1. Rh13Ir3 (Amm2): r2SCAN mean net atomic charge of Rh from Bader analysis 0.03 e, mean net atomic charge of Ir from Bader analysis -0.11 e
2. CuGeMg (P4/nmm): r2SCAN mean net atomic charge of Mg from Bader analysis 1.60 e, mean net atomic charge of Cu from Bader analysis -0.32 e, mean net atomic charge of Ge from Bader analysis -1.28 e
3. Ga3Sn (Cmcm): r2SCAN mean net atomic charge of Ga from Bader analysis -0.04 e, mean net atomic charge of Sn from Bader analysis 0.11 e
4. F12RbTl2V3 (R-3m): r2SCAN+U mean net atomic charge of Rb from Bader analysis 0.91 e, mean net atomic charge of Tl from Bader analysis 0.90 e, mean net atomic charge of V from Bader analysis 2.13 e, mean net atomic charge of F from Bader analysis -0.76 e
5. Ag2Sb (C2/m): r2SCAN mean net atomic charge of Ag from Bader analysis 0.01 e, mean net atomic charge of Sb from Bader analysis -0.03 e
6. Ba2CuMgMn2F14 (P-1): r2SCAN+U mean net atomic charge of Ba from Bader analysis 1.76 e, mean net atomic charge of Cu from Bader analysis 1.43 e, mean net atomic charge of Mg from Bader analysis 1.82 e, mean net atomic charge of Mn from Bader analysis 2.04 e, mean net atomic charge of F from Bader analysis -0.78 e
7. KO6PtSr3 (R-3c): r2SCAN mean net atomic charge of K from Bader analysis 0.78 e, mean net atomic charge of Sr from Bader analysis 1.60 e, mean net atomic charge of Pt from Bader analysis 1.61 e, mean net atomic charge of O from Bader analysis -1.20 e
8. Cl2CrFK (P4/mmm): r2SCAN+U mean net atomic charge of K from Bader analysis 0.87 e, mean net atomic charge of Cr from Bader analysis 1.52 e, mean net atomic charge of Cl from Bader analysis -0.79 e, mean net atomic charge of F from Bader analysis -0.80 e
9. Cl8MnPb2Tl (P2/m): r2SCAN+U+rVV10 mean net atomic charge of Tl from Bader analysis 1.05 e, mean net atomic charge of Pb from Bader analysis 1.35 e, mean net atomic charge of Mn from Bader analysis 1.48 e, mean net atomic charge of Cl from Bader analysis -0.65 e
10. Au6Pd5Zn (Cmmm): r2SCAN mean net atomic charge of Pd from Bader analysis 0.03 e, mean net atomic charge of Au from Bader analysis -0.14 e, mean net atomic charge of Zn from Bader analysis 0.71 e
11. Au3In4Pd4 (Immm): r2SCAN mean net atomic charge of Pd from Bader analysis -0.33 e, mean net atomic charge of Au from Bader analysis -0.58 e, mean net atomic charge of In from Bader analysis 0.77 e
12. Nowotny–Juza LiNZn: r2SCAN mean net atomic charge of Li from Bader analysis 0.86 e, mean net atomic charge of Zn from Bader analysis 0.90 e, mean net atomic charge of N from Bader analysis -1.76 e
13. Cu2Fe2Pt3 (Cmmm): r2SCAN mean net atomic charge of Fe from Bader analysis 0.76 e, mean net atomic charge of Pt from Bader analysis -0.66 e, mean net atomic charge of Cu from Bader analysis 0.22 e
14. Ca3Zn2P4 (C2/m): r2SCAN mean net atomic charge of Ca from Bader analysis 1.44 e, mean net atomic charge of Zn from Bader analysis 0.50 e, mean net atomic charge of P from Bader analysis -1.33 e
15. Ni6Ge2As (P-62m): r2SCAN mean net atomic charge of Ni from Bader analysis 0.03 e, mean net atomic charge of Ge from Bader analysis 0.05 e, mean net atomic charge of As from Bader analysis -0.29 e
16. Pd5ScZn4 (P4/mmm): r2SCAN mean net atomic charge of Sc from Bader analysis 1.59 e, mean net atomic charge of Pd from Bader analysis -0.67 e, mean net atomic charge of Zn from Bader analysis 0.44 e
17. Pt3Sr (R-3m): r2SCAN mean net atomic charge of Sr from Bader analysis 1.41 e, mean net atomic charge of Pt from Bader analysis -0.47 e
18. CdO6PbTe (P-31c): r2SCAN mean net atomic charge of Pb from Bader analysis 2.18 e, mean net atomic charge of Cd from Bader analysis 1.45 e, mean net atomic charge of Te from Bader analysis 3.39 e, mean net atomic charge of O from Bader analysis -1.17 e
19. La12ScY3 (P4/mmm): r2SCAN mean net atomic charge of La from Bader analysis 0.01 e, mean net atomic charge of Y from Bader analysis 0.03 e, mean net atomic charge of Sc from Bader analysis -0.22 e
20. CoF9V2 (C2): r2SCAN+U mean net atomic charge of Co from Bader analysis 1.64 e, mean net atomic charge of V from Bader analysis 2.33 e, mean net atomic charge of F from Bader analysis -0.70 e
21. BaF6Th (P-1): r2SCAN mean net atomic charge of Ba from Bader analysis 1.76 e, mean net atomic charge of Th from Bader analysis 3.04 e, mean net atomic charge of F from Bader analysis -0.80 e
22. CoPt2Te6 (P-31m): r2SCAN+rVV10 mean net atomic charge of Co from Bader analysis 0.15 e, mean net atomic charge of Pt from Bader analysis -0.46 e, mean net atomic charge of Te from Bader analysis 0.13 e
23. BaMgBe2F8 (C2/m): r2SCAN mean net atomic charge of Ba from Bader analysis 1.77 e, mean net atomic charge of Mg from Bader analysis 1.80 e, mean net atomic charge of Be from Bader analysis 1.78 e, mean net atomic charge of F from Bader analysis -0.89 e
24. AgGeO5Sb (C2/c): r2SCAN mean net atomic charge of Ag from Bader analysis 0.72 e, mean net atomic charge of Ge from Bader analysis 2.50 e, mean net atomic charge of Sb from Bader analysis 3.16 e, mean net atomic charge of O from Bader analysis -1.28 e